Computed values

orthorhombic Fe1 Mn1 Si8 in Cmmm
functional: LDA
remark: doubtful: it includes the strain energy of another functional's geometry
E_mix (ref. FeSi4 and MnSi4, both I4/mmm): 0.727 meV atom⁻¹